Simulation summary

LDA run on KBiS2 (potassium bismuth sulfide) in #164 finished: formation energy = -0.89 eV per atom
GGA-PBEsol run on Ga5AlN4As2 in P3m1 finished: formation energy = -0.11 eV per atom
rMS-RPBEl run on Ba2SrCu6Ga3 in #12 (remark: doubtful: it includes the strain energy of another functional's geometry) finished: formation energy = -0.23 eV per atom
RPA@r²SCAN run on SrPbF6 (strontium hexafluoroplumbate) in #166 finished: formation energy = -2.76 eV per atom
HSE run on ZrCu5Sb in P4/mmm finished: formation energy = 0.17 eV per atom
HSE06+D3(BJ) run on YSc3S6 in Cm finished: formation energy = -2.29 eV per atom
GGA-PBEsol run on Ba6PtAg in #38 finished: formation energy = -0.27 eV per atom
GGA-PBEsol run on Na2InGaTe4 in I-4 finished: formation energy = -0.53 eV per atom